First-principles data

compound; space group; system; experiment; functional; remark; result
triclinic Ge3N8SiZn4; #1; -; -; r²SCAN; -; "relative permittivity εr (electronic contribution, averaged over directions) 5.298; polarization-averaged long-wavelength refractive index 2.302"
cubic F3H5Sr4; #215; -; -; EV93; -; "relative permittivity εr (electronic contribution, averaged over directions) 2.758; polarization-averaged long-wavelength refractive index 1.661; ne − no 0.000"
RbKZn2Sb2; P-3m1; -; -; GGA-PBEsol; doubtful; "relative permittivity εr (electronic contribution, averaged over directions) 15.02; polarization-averaged long-wavelength refractive index 3.876"
orthorhombic Al4InP5; #44; shear strain of +6.75% between the [100] and [001] directions; -; GGA-PBEsol; doubtful; "relative permittivity εr (electronic contribution, averaged over directions) 8.881; polarization-averaged long-wavelength refractive index 2.980"
Rh2O3(II)-type Ga2O3; -; -; "Ga2O3 (C2/m): electronic permittivity 3.7 (square of refractive index); Ga2O3 (β, C2/m): refractive index 1.9 (approximate, near infrared)"; r²SCAN; -; "relative permittivity εr (electronic contribution, averaged over directions) 4.207; polarization-averaged long-wavelength refractive index 2.051"
cubic O4Sc2Sr; #227; -; -; r²SCAN; -; "relative permittivity εr (electronic contribution, averaged over directions) 3.828; polarization-averaged long-wavelength refractive index 1.956; ne − no 0.000"
rhombohedral Br6K2LaRb; #146; under biaxial strain of -1% in the (0001) plane; -; r2SCAN+D3(BJ); -; "relative permittivity εr (electronic contribution, averaged over directions) 2.554; polarization-averaged long-wavelength refractive index 1.598; ne − no 0.000"
monoclinic GeO14Si3Y4; #6; -; -; SOGGA11; -; "relative permittivity εr (electronic contribution, averaged over directions) 3.176; polarization-averaged long-wavelength refractive index 1.782"
hexagonal ScSe2Tl; #194; -; -; GGA-PBEsol; doubtful; "relative permittivity εr (electronic contribution, averaged over directions) 10.70; lattice thermal conductivity at 300 K, averaged over x, y and z 1.763 W/mK; lattice thermal conductivity perpendicular to the c axis at 300 K 2.010 W/mK; c-axis lattice thermal conductivity at 300 K 1.270 W/mK; average κL at 300 K (isotopically pure) 1.768 W/mK; polarization-averaged long-wavelength refractive index 3.271"
tetragonal GeO4Sn; #109; -; -; GAM; -; "relative permittivity εr (electronic contribution, averaged over directions) 4.276; polarization-averaged long-wavelength refractive index 2.068"
orthorhombic CuRbS; #63; -; -; LDA+U; -; "relative permittivity εr (electronic contribution, averaged over directions) 3.272; polarization-averaged long-wavelength refractive index 1.809"
Na2ThSb2; P-3m1; -; -; GGA-PBEsol; doubtful; "relative permittivity εr (electronic contribution, averaged over directions) 13.12; polarization-averaged long-wavelength refractive index 3.622"